AM05 run on PtPdSe2S2, sheet, +0.8% biaxial strain in its plane finished: electron affinity (EA) = 4.40 eV
PBE run on ordered Sn0.75Ge0.25S2, freestanding sheet, uniaxially strained by +3% along a shortest lattice vector, transverse dimensions unchanged finished: electron affinity (EA) = 5.96 eV
PW91 run on ScTeCl, freestanding sheet, uniaxial strain of -2% parallel to the shortest primitive vector finished: electron affinity (EA) = 4.97 eV
r²SCAN run on Sb2Se3, freestanding sheet finished: electron affinity (EA) = 4.91 eV